Within DFT-PBEsol, Zn diffusion in bulk Cu (remark: the same calculation in r2SCAN missed its lab check) is found to have an energy of the substitutional Zn above the most stable state of Zn there of 0.00 eV and an energy of the pair of substitutional Zn and a vacancy on Cu sites above the most stable state of Zn there of 1.19 eV.